Simulation summary

1. Cd4MgS5 (space group I-4m2): DFT-PBEsol lowest optical-branch frequency at the BZ center (negative for an imaginary mode) 42.20 cm-1, mean electronic dielectric constant ε_∞ 5.807, n_avg (long-wavelength limit, mean over directions) 2.410